Task: estimate the rev-vdW-DF2 result for the band of the bend of OH bonded to Ta (one mode per cell) at the reacting site after the step Ta-O-H* + HfCl4 → Ta-O-HfCl3* + HCl (earlier: TaCl5 binds at O-H and loses Cl as HCl, then H2O replaces the grafted group's Cl with OH, releasing HCl (four times)) on SiO2(101) (α-cristobalite, 4.9 single silanols/nm²) (1.6 nm² supercell) (remark: such values missed their lab check in r2SCAN+rVV10; the product may have lower forms).
Answer: harmonic wavenumber 503 cm-1